Simulation summary

[DFT-PBE] Fe6CoPt in P4/mmm: magnetic moment = 2.26 μB per atom
[PBE+D3(BJ)] VAsO5 in P-1, +1% biaxial strain in the (001) plane: d_max from V to its first coordination shell = 1.562 angstrom, (001) out-of-plane strain = -0.173 %
[SevenNet-0 (machine-learned potential)] rutile SnO2 in P4_2/mnm, +3% uniaxial strain along [001], other dimensions held: min. optical phonon freq. at Γ (imag. as negative) = 125.9 1/cm
[DFT-PBEsol] PbTa4C4Sn in P3m1: average DOS within approximately ±0.2 eV of the Fermi level = 0.235 states/eV per atom
[DFT (LDA)] Cd2Zn2S3Se in P3m1 (remark: doubtful: it includes the strain energy of another functional's geometry): E_form = -0.69 eV/atom
[GW (G0W0 from PBE)] Li6O2ClBr in P4/mmm: calculated energy band gap = 6.73 eV
[SevenNet-0 (machine-learned potential)] ZrN in P6_3/mmc: min. optical phonon freq. at Γ (imag. as negative) = 84.38 1/cm
[DFT-r2SCAN] SrAl2HfO6 in I-42m: V/N = 10.1 Å³ per atom
[WC] L12 LiAu3: mean Fermi speed = 8.555 10⁵ m/s
[DFT-PBEsol] TaGeSi in P4/mmm: V/N = 15.2 Å³ per atom
[PET-OMAD-S (machine-learned potential)] K4PBr in R-3m, on the lattice of K4PCl: bulk modulus B_0 = 12 GPa
[DFT-PBE] Te3MoO12 in P4/m (remark: doubtful): effective mass of electrons = 0.66 m_e
[WC] YIn3N4 in Pm-3m: E_form = -0.50 eV/atom
[revTPSS] PdNi in R-3m: average DOS within approximately ±0.2 eV of the Fermi level = 1.308 states/eV per atom, mean Fermi speed = 3.220 10⁵ m/s, spin polarisation near the Fermi level = -74.28 %, max. atomic spin moment m_s = 0.825 μ_B
[DFT-HSE06] CuNdO2 in I4_1/amd: max. atomic spin moment m_s = 2.876 μ_B
[RPBE] PbRuO3 in Pm-3m, at 10 GPa: electronic density of states at the Fermi level N(E_F) = 0.546 states/eV per atom, spin polarisation near the Fermi level = -7.66 %, max. atomic spin moment m_s = 0.954 μ_B
[DFT-PBEsol] Al2B3N5 in R3m, on the lattice of Sb2B3N5: ⟨d_NN⟩ = 1.660 angstrom, average distance from the Al site to the atoms in its nearest-neighbour shell = 1.955 angstrom
[SevenNet-0 (machine-learned potential)] Y4Bi2NbSbSe14 in C2/m: min. optical phonon freq. at Γ (imag. as negative) = -47.87 1/cm
[DFT-PBEsol] GaP in R-3m, -1% biaxial strain in the (11-20) plane (remark: doubtful): effective mass of electrons = 0.27 m_e [experiment: GaP (F-43m): electron mass = 0.25 m_e (n-type, cyclotron mass, B along [100], pulsed-field cyclotron resonance)]
[DFT-r2SCAN] Sn3CO8 in C2: V/N = 12.2 Å³ per atom
[SevenNet-0 (machine-learned potential)] ZrSi3O8 in Pm: E_form = -2.72 eV/atom
[SCAN] BiMn2SbO6 in R3, spins ferromagnetic: magnetic moment = 0.80 μB per atom
[DFT-PBEsol] CdHgZn2Te4 in I-4, +2.25% uniaxial strain along [110]: V/N = 31.2 Å³ per atom
[PET-OMat-S (machine-learned potential)] VTaSi2 in Pmmm: V/N = 14.4 Å³ per atom